Computed values

| compound | case | functional | remark | zero phonon line (electron capture at charge +2) [eV] | relaxation energy (electron capture at charge +2) [eV] | mean phonon energy (electron capture at charge +2) [meV] | lower bound on the Huang Rhys factor (electron capture at charge +2) | classical barrier to nonradiative capture (electron capture at charge +2) [eV] | emission width at 300 K (electron capture at charge +2) [eV] |
|---|---|---|---|---|---|---|---|---|---|
| zincblende cadmium sulfide | Ruᵢ | r2SCAN with HSE06 band edges | a lower state may be missing | 1.11 | 0.36 | 25 | 14.5 | 0.38 | 0.34 |